Simulation summary

With LAK ΔSCF on r²SCAN geometries, we obtain for an O atom (neighbours In at 2.02 Å (which has 4 O), In at 2.07 Å (5 O), In at 2.19 Å (5 O); 2.58 Å from the defect) at an O vacancy (charge +2; the missing O was bonded to 4 In; nearest metals In at 2.3 Å, In at 2.5 Å, In at 2.6 Å, In at 2.9 Å and In at 3.2 Å) in amorphous In-Ga-Zn-O (In:Ga:Zn = 3:2:1) (remark: not checked against measurements; a learned potential made the glass; without the cell's charged background, about 0.2 eV higher per unit of positive charge) a core-level O 1s binding-energy shift (relative to its element's mean in the defect-free film) of 0.40 eV. Calculations on an O atom (neighbours In at 2.08 Å (which has 5 O), In at 2.12 Å (5 O), In at 2.24 Å (6 O), In at 2.27 Å (6 O); 3.43 Å from the defect) at an O vacancy (charge +2; the missing O was bonded to 4 In; nearest metals In at 2.3 Å, In at 2.5 Å, In at 2.6 Å, In at 2.7 Å and Zn at 3.2 Å) in non-crystalline In-Zn oxide of metal composition In:Zn = 5:1 (1 eV broadening, energy scale calibrated to ZnO's measured peak) with LAK with a full core hole on r²SCAN geometries (remark: not checked against measurements; a learned potential made the glass) yield a peak cross-section of the O K-edge absorption (1st of 3 peaks) of 0.94 Mb, a peak cross-section of the O K-edge absorption (2nd of 3 peaks) of 0.68 Mb and a peak cross-section of the O K-edge absorption (3rd of 3 peaks) of 0.51 Mb. With r²SCAN+rVV10, we obtain for a surface O atom (bonded to H and Ti, and to Zr of the adsorbate; 0.3 Å above the adsorbate-free surface's top heavy atom) beside the adsorbed product of the step O-H* + ZrCl4 → O-ZrCl3* + HCl on hydroxylated anatase TiO2(001), with 4.7 terminal OH per nm² (coverage 0.78 per nm²) (remark: the real surface's full reconstruction is left out; the product may have lower forms) a bond length O-H of 0.97 Å, a bond length O-Ti of 1.94 Å and a bond length O-Zr (to the adsorbate) of 2.22 Å. With r²SCAN+rVV10, we obtain for a Zr atom (bonded to 3 N and 5 C) of intact adsorbed ZrCp(NMe2)3 on Ge(100)-p(2×2) (clean, buckled dimers) (coverage 0.78 per nm²) a shortest bond length Zr-N of 2.00 Å, a longest bond length Zr-N of 2.29 Å, a shortest bond length Zr-C of 2.52 Å, a longest bond length Zr-C of 2.56 Å and a height above the adsorbate-free surface's top heavy atom of 2.4 Å. Calculations on a Si atom (bonded to 2 O at 1.58 to 1.66 Å and 2 N at 1.72 to 1.87 Å; 2.5 Å from the defect's centre; 1.4 Å into the amorphous Si2N2O from the interface) at a Si dangling bond (backed by two N and one O) (charge +1; 3.6 Å into the amorphous Si2N2O from the interface) in a stack of Si2N2O on (001) silicon with r²SCAN ΔSCF on HSE06 geometries (remark: atoms' shifts narrowly missed their lab check; one small model of the interface; the frozen core made Si's shifts 12% too large in test molecules) yield a core-level Si 2p binding-energy shift (relative to the same atom without the defect) of 1.23 eV. Calculations on the surface step AlI2* + CuI* → AlI3* + Cu* on the Al/Cu-terminated (101) surface of θ-CuAl2 with RPBE//rev-vdW-DF2 (remark: this method puts whole depositions too far uphill) yield a reaction energy (each species adsorbed separately) of 0.03 eV. Calculations on the Si_Hf–W_Hf complex in monoclinic HfO2 [P21/c] (charge 0, spin 1, about C1 symmetry, nucleus: W with 7 O at 2.03 to 2.36 Å, part of the defect and with the most spin) with HSE06 (remark: transition-metal guests' couplings missed their lab check; much of the isotropic part may be the PAW potential's error; the PAW potential made test molecules' isotropic parts too large; the orbital term is left out, and may be large; the isotropic part lacks core polarization; in a test radical the isotropic part was over 25% off the all-electron value) yield an isotropic ¹⁸³W hyperfine coupling a of -149 MHz. Calculations on Cl adatom on Al/Rh-terminated RhAl(110) pre-dosed with CH at 7.9 nm⁻² (1.01 nm² cell) with rev-vdW-DF2 (remark: the surface itself rearranges; the search may have missed a lower arrangement of the layer) yield a shortest bond from adsorbate Cl to surface Al of 2.17 Å. Calculations on an isolated MgO(100) slab of 7 cation planes built from the B1 (Fm-3m) phase (3×3 cell, bare, doped with 1 Be for Mg per 79 Å² cell, dopants in the middle layers) with r²SCAN+rVV10 (remark: not checked against measurements) yield a mean effective coordination number of Be of 3.0, a mean bond length of Be of 1.684 Å, a mean Bader charge of Be of 1.75 e and a mean change in the bond vectors far from the dopants of 0.01 Å. With r²SCAN+rVV10, we obtain for the reaction N-SiH2(NEt2)* + NH3 + NH3 → N-SiH2(NH2)* + HNEt2 + NH3 (co-reactant's ligand exchange; following N-H* + SiH2(NEt2)2 → N-SiH2(NEt2)* + HNEt2; the grafted Si is bonded to one NH of the surface) on β-Si3N4(0001) with 6.0 NH2 and 6.0 NH per nm² (1.50 nm² cell) a theoretical gap of the thin slab with its surface states (before the step) of 3.79 eV and a theoretical gap of the thin slab with its surface states (after the step, with any gaseous product gone) of 3.87 eV. Calculations on the O atom (of those within 4 Å) whose 1s level changes most at an O vacancy (charge +2) in amorphous In-Ga-Zn oxide (In:Ga:Zn = 4:1:1) with r²SCAN with half a core hole (remark: such values missed their lab check; a learned potential made the glass; some sites include a lasting rearrangement of the glass) yield a scatter (1σ) of the shift of the centroid of the O K-edge absorption (over 31 sites) of 0.30 eV, a shift of the centroid of the O K-edge absorption (relative to the same atom without the defect, mean over the 5 sites where it's bonded to 2 In and 1 Ga) of -0.21 eV, a shift of the centroid of the O K-edge absorption (relative to the same atom without the defect, mean over the 4 sites where it's bonded to 2 In, 1 Ga and 1 Zn) of -0.27 eV, a shift of the centroid of the O K-edge absorption (relative to the same atom without the defect, mean over the 5 sites where it's bonded to 3 In) of -0.23 eV, a shift of the centroid of the O K-edge absorption (relative to the same atom without the defect, mean over the 6 sites where it's bonded to 4 In) of -0.29 eV and a shift of the centroid of the O K-edge absorption (relative to the same atom without the defect, mean over the 4 sites where it's bonded to 1 In, 1 Ga and 1 Zn) of 0.17 eV. Calculations on an N atom (in H3N2; bonded to 2 H and N, and to Al of the surface) of the adsorbed product of the step N2H4 → NHNH2* + H* (N2H4 dissociates at a bond to H) on uncovered (111) face of aluminum (coverage 0.91 per nm²) with r²SCAN+rVV10 (remark: the product may have lower forms) yield a shortest bond length N-H of 1.02 Å, a longest bond length N-H of 1.03 Å, a bond length N-N of 1.46 Å, a bond length N-Al (to the surface) of 2.05 Å and a height above the adsorbate-free surface's top heavy atom of 1.8 Å. Calculations on the reaction O-AlMe(OiPr)* + OH → O-Al(OH)(OiPr)* + Me (ligand's substitution by a radical; following O-H* + AlMe2(OiPr) → O-AlMe(OiPr)* + CH4; the grafted Al is bonded to one O and one OH of the surface) on α-cristobalite SiO2(101) terminated by 4.9 non-geminal single silanol groups per nm² (1.63 nm² cell) with transition-state theory on r²SCAN+rVV10 (remark: not checked against measurements; a barrierless path may exist; an electron probably moves on adsorption; the saddle may be that of another motion; the surface has already gained unpaired spins) yield a log10 of the rate constant of crossing the barrier in s⁻¹ (from the adsorbed state, 100 °C) of 7.5, a log10 of the rate constant of crossing the barrier in s⁻¹ (from the adsorbed state, 200 °C) of 8.6, a log10 of the rate constant of crossing the barrier in s⁻¹ (from the adsorbed state, 300 °C) of 9.3 and a log10 of the rate constant of crossing the barrier in s⁻¹ (from the adsorbed state, 400 °C) of 9.8. With optB86b-vdW on r²SCAN geometries, we obtain for Au diffusing by the vacancy mechanism in ZrSi2 [Cmcm] (on Si's site, paired with a vacancy of Si, axes c < a < b, rich limits set by the pure elements or spontaneous vacancies, ignoring other compounds) (remark: the same calculation in r2SCAN missed its lab check; diffusion in real samples may be far faster) an activation energy of diffusion with equilibrium vacancies (Zr-rich) of 1.48 eV and an activation energy of diffusion with equilibrium vacancies (Si-rich) of 2.48 eV. With HSE06-D3(BJ)//r²SCAN+rVV10 with a ωB97M-V cluster correction, we obtain for the etch step (*Si)GeCl3 + *Ge-Cl → *Si + *Ge + GeCl4(g) (GeCl4 leaving, with a neighbour's Cl; once the site has reacted with 2 Cl2) on Si0.5Ge0.5(100)-(2×1):Cl (one Cl per dimer atom) (at the Ge that starts bonded to Cl at 2.18, Cl at 2.18, Cl at 2.19, Cl at 2.78 and Si at 2.53 Å, whose 2.53 Å bond breaks, 1.22 nm² cell) (remark: r2SCAN+rVV10 missed its lab check on barriers; a higher saddle may lie on the way; includes the strain of a crowded layer; one random arrangement of the alloy; the saddle covers only a later part of the step) an overall barrier (largest rise from any state to a later one, desorption included) of 0.31 eV. Calculations on the aqueous cleavage of the Si-O bond of Si(OH)F2-OSiH3 (a cluster model of SiO2) by acid hydrolysis with H3O⁺ (1 further explicit water, etchant at 1 mol/L, associative path) with LC-ωPBE-D3(BJ)/SMD//B3LYP-D4 (remark: this method missed its lab check; with so few waters the separated reactants lie too high, so the etchant seems too reactive) yield a Gibbs energy of the product complex relative to the separated reactants (25 °C) of 54.2 kJ/mol.